DFT results

formula	space group	case	theory	result
calcium nickel germanide CaNi6Ge4	P-6m2	(20-21)-oriented surface	the study of adsorption in HSE06+D4 (starting from r2SCAN's structures)	hydrogen adsorption energy E_ads at the HSE06-D4 level -0.90 eV; ΔE_ads(CO) at the HSE06-D4 level -2.16 eV; ΔΔE_ads(H − CO) with the D4-corrected HSE06 hybrid functional 1.27 eV
gallium hafnium nitride GaHf3N2	P6_3/mmc	(0001)-oriented surface	the study of adsorption in HSE06+D4 (starting from r2SCAN's structures)	hydrogen adsorption energy E_ads at the HSE06-D4 level -1.56 eV